Computed values

La2Au4ZnCd3 [No. 21]
functional: OFR2
remark: doubtful: it includes the strain energy of another functional's geometry
energy of mixing from LaAu2Zn2 and LaAu2Cd2 in the I4/mmm structure: 7.768 meV/atom